| formula | symmetry | system | method | remark | result |
|---|---|---|---|---|---|
| monoclinic Na₅InS₄ | P2₁/m, monoclinic | neutral vacant Na site (site 3 of 4), 40-atom host supercell, chemical potentials taken from the elemental phases | DFT-PBEsol | - | formation energy 2.9 eV |
| TiPt₂ | - | thin (010)-oriented layer, t ≈ 8 Å, outermost Pt atoms replaced with Ag | DFT-HSE06 | doubtful | electron work function 4.1 eV |
| trirutile magnesium tantalate | - | Sb at the Ta position, 1/8 substitution | DFT-HSE06 | - | energy of substitution 5.5 eV |
| cubic antiperovskite Ca₃GeO | - | Cl at the Ge position, 1/8 substitution | SevenNet-0+D3(BJ) (machine-learned potential) | - | energy of substitution -0.9 eV |